{"formula": "tantalum substituting for Si at the coincidence-matched interface of Si-terminated CoSi₂(111) and two sheets of graphene", "case": "one solute atom per 1.10 nm², matched at 3:7 surface cells, rotated by 10.9°, graphene strained by 0.1% and 0.1%", "xc": "RPBE+D4", "remark": "not checked against measurements; an idealized interface, with no sites tried inside the graphene", "impurity segregation energy at the most favourable site with respect to a substitutional lattice site in bulk CoSi₂ (negative = exothermic) [eV]": -0.45}
{"formula": "CoSi₂(111) (Si-terminated)/WC-type TaN(0001) (Ta-terminated) CSL interface with Zn in place of Co", "case": "one solute atom per 0.86 nm², matched at 7:12 surface cells, rotated by 10.9°, TaN strained by -2.2% and -2.2%", "xc": "DFT (PBEsol)", "remark": "not checked against measurements; an idealized interface, with no sites tried inside the TaN", "impurity segregation energy at the most favourable site with respect to a substitutional lattice site in bulk CoSi₂ (negative = exothermic) [eV]": -0.41}
{"formula": "Cu substituting Si at the Σ3 (112)[11̄0] symmetric tilt GB in Fm3̄m fluorite CoSi₂", "case": "substituting for Si 1.2 Å from the boundary plane, one solute atom per 1.04 nm²", "xc": "r2SCAN meta-GGA", "remark": "not checked against measurements", "ΔE_seg from a substitutional site in bulk CoSi₂ (negative = attractive) [eV]": -0.59}
{"formula": "Cu substituting for Co at the coincidence interface of Si-terminated CoSi2(111) with bcc Ta(110)", "case": "substituting for Co 1.5 Å from the interface plane, one solute atom per 1.22 nm², matched at 5:8 surface cells, rotated by 24.7°, Ta strained by 0.5% and -1.5%", "xc": "r2SCAN meta-GGA", "remark": "not checked against measurements; an idealized interface, with no sites tried inside the Ta", "ΔE_seg from a substitutional site in bulk CoSi₂ (negative = attractive) [eV]": 0.29}